Computed values

SrFeIrO₅ [P1̄]
functional: r2SCAN+U
elastic constant (C11): 168 GPa
elastic constant (C12): 80.3 GPa
elastic constant (C13): 70.1 GPa
elastic constant (C22): 186 GPa
elastic constant (C23): 74.8 GPa
elastic constant (C33): 193 GPa

FeIrZn [Imm2]
functional: r2SCAN
unscreened plasma energy of free electrons: 5.28 eV
least unscreened plasma energy over polarisations: 5.06 eV
lowest plasmon: 15.53 eV
sunlight absorbed by an opaque piece: 41 %
daylight through a 10 nm film: 21 %
width of hyperbolic range: 0.00 eV